compound, case, method, remark, result
amorphous Ti33Pb28Nb20Si19 oxide, -, r²SCAN+rVV10, a learned potential made the glass; the cells have voids, harmonic lattice specific heat CV at 500 K 0.483 J/(g K); harmonic lattice specific heat CV at 600 K 0.502 J/(g K)
a-Ge11Sb28Te30Se31, -, r²SCAN+rVV10, a learned potential made the glass, material density 5.304 g cm⁻³; Young's modulus of elasticity 18.565 GPa; average coordination number 2.567; average nearest-neighbor bond length 2.675 Å; energy of formation from the elements -0.094 eV per atom
amorphous Ta2O5, "Te on Ta's site, mean over sites", HSE06, this method failed its lab check; a learned potential made the glass, U_eff (q = 0) -1.26 eV
amorphous Al46Si45Ti9 oxide, -, a learned potential, -, mass density ρm 2.552 g cm⁻³; atom density 73.802 atoms/nm³; ⟨CN_cation⟩ 4.223
a-(SiO2)0.742(P2O5)0.17(Al2O3)0.088, -, r²SCAN+rVV10, a learned potential made the glass; this method failed its lab check; its conductivities tend to be low, thermal conductivity at 300 K from Allen-Feldman theory 0.854 W/(m K); coefficient of thermal diffusivity at 300 K 0.492 mm²/s
amorphous Si53Mg32Al15 oxide, -, a learned potential, -, mass density ρm 2.536 g cm⁻³; atom density 75.929 atoms/nm³; ⟨CN_cation⟩ 4.275
amorphous Ta60Al24Ge16 oxide, -, r²SCAN+rVV10, a learned potential made the glass, Born effective charge averaged over Al atoms 3.22 e; Born effective charge averaged over Ge atoms 3.78 e; Born effective charge averaged over O atoms -2.23 e; Born effective charge averaged over Ta atoms 5.79 e
a-Sb23Te66Se11, -, r²SCAN with HSE06's shift, a learned potential made the glass, refractive index at 1550 nm 5.016
a-(SnO2)0.65(ZnO)0.35, -, r²SCAN+rVV10, a learned potential made the glass; this method failed its lab check; its conductivities tend to be low, Allen-Feldman thermal conductivity at 600 K 0.933 W/(m K)
amorphous Ti45Hf31W15Ta9 oxide, -, r²SCAN+rVV10, a learned potential made the glass; this method failed its lab check; its conductivities tend to be low, Allen-Feldman thermal conductivity at 600 K 0.959 W/(m K)
a-(TiO2)0.561(Ga2O3)0.223(Nb2O5)0.144(Al2O3)0.072, -, r²SCAN with HSE06's shift, a learned potential made the glass, calculated Tauc band gap 4.115 eV; refractive index at 633 nm 2.173
a-Ge40S60 (at.%), -, r²SCAN+rVV10, a learned potential made the glass; its conductivities tend to be high, Cahill minimum lattice thermal conductivity at 300 K 0.42 W/(m K); high-temperature minimum thermal conductivity (Cahill model) 0.43 W/(m K); longitudinal speed of sound 3.18 km s⁻¹; shear wave speed 1.78 km s⁻¹
a-Al25Hf12.5O62.5 (at.%), "Cr substituting for Al, avg. over sites", r2SCAN, the same calculation in HSE06 failed its lab check; a learned potential made the glass, ε(2+/3+) − Ev 0.11 eV; ε(+/2+) − Ev 0.54 eV; ε(0/+) − Ev 1.62 eV; ε(-/0) − Ev 3.35 eV
a-Ge20Si12As5Se63, -, r²SCAN with HSE06's shift, "a learned potential made the glass; this method failed a lab check: Tauc gap, between like materials", calculated Tauc band gap 1.614 eV
a-(La2O3)0.72(Al2O3)0.28, -, r²SCAN+rVV10, a learned potential made the glass, harmonic lattice specific heat CV at 500 K 0.432 J/(g K); harmonic lattice specific heat CV at 600 K 0.443 J/(g K)
a-Ge19Si30Te14S37, -, r²SCAN+rVV10, a learned potential made the glass; this method failed its lab check; its conductivities tend to be low, thermal conductivity at 300 K from Allen-Feldman theory 0.200 W/(m K); coefficient of thermal diffusivity at 300 K 0.150 mm²/s
a-(Al2O3)0.342(SiO2)0.336(ZrO2)0.322, -, r²SCAN+rVV10, a learned potential made the glass; this method failed its lab check; its conductivities tend to be low, Allen-Feldman thermal conductivity at 100 K 0.443 W/(m K); Allen-Feldman thermal conductivity at 150 K 0.656 W/(m K); Allen-Feldman thermal conductivity at 200 K 0.815 W/(m K); Allen-Feldman thermal conductivity at 250 K 0.930 W/(m K); Allen-Feldman thermal conductivity at 400 K 1.13 W/(m K); Allen-Feldman thermal conductivity at 500 K 1.19 W/(m K)
a-(HfO2)0.737(Ta2O5)0.117(SiO2)0.145, -, r²SCAN+rVV10, a learned potential made the glass, high-frequency dielectric constant ε∞ 4.01; relative permittivity εr (static) 16.2
a-Zr33.33O66.67 (at.%), "Lu substituting for Zr, avg. over sites", HSE06, this method failed its lab check; a learned potential made the glass, ε(-/0) − Ev 0.98 eV; Ec − ε(-/0) 4.23 eV
a-(Al2O3)0.545(Ta2O5)0.273(SiO2)0.182, -, r2SCAN, a learned potential made the glass, form. energy -3.044 eV per atom
"a-Si59C41 (at.%, 2.474 g/cm3)", -, r²SCAN+rVV10, a learned potential made the glass; this method failed its lab check; its conductivities tend to be low, Allen-Feldman thermal conductivity at 100 K 0.429 W/(m K); Allen-Feldman thermal conductivity at 150 K 0.648 W/(m K); Allen-Feldman thermal conductivity at 200 K 0.794 W/(m K); Allen-Feldman thermal conductivity at 250 K 0.889 W/(m K); Allen-Feldman thermal conductivity at 400 K 1.03 W/(m K); Allen-Feldman thermal conductivity at 500 K 1.07 W/(m K)
a-Ge8Sb56S36, -, r²SCAN+rVV10, a learned potential made the glass, material density 4.91 g cm⁻³
a-(SnO2)0.54(HfO2)0.26(SiO2)0.12(WO3)0.08, -, r²SCAN+rVV10, a learned potential made the glass, material density 6.66 g cm⁻³
a-As23Te41Se36, -, r²SCAN+rVV10, a learned potential made the glass; this method failed its lab check; its conductivities tend to be low, thermal conductivity at 300 K from Allen-Feldman theory 0.134 W/(m K); coefficient of thermal diffusivity at 300 K 0.108 mm²/s